DFT results

Compound, Space group, Case, Functional, CBM depth below vacuum [eV]
BaScCuTe3(001) surface, P2_1/m, slab thickness = 9.2 Å, DFT (r2SCAN), 3.77
Bi2Se3(100) surface, P2_1/m, slab thickness = 14.4 Å, DFT (PBEsol), 4.61
tetragonal AgTaO3(100) surface, -, slab thickness = 11.0 Å, r2SCAN+rVV10, 3.73
Sc4GeTe4, C2/m, "(110) surface, 15.1 Å film", DFT (r2SCAN), 4.28
CuCdAlS3(010) surface, Cm, slab thickness = 7.6 Å, DFT (PBEsol), 3.92
PuOBr(100) surface, P4/nmm, slab thickness = 4.0 Å, hybrid DFT (HSE06), 2.83
SrCuCo2F8(010) surface, Cmmm, slab thickness = 10.8 Å, r2SCAN+rVV10, 5.55
ThNAt, P4/nmm, "two-dimensional crystal, 1 monolayer", r2SCAN+D3(BJ), 2.79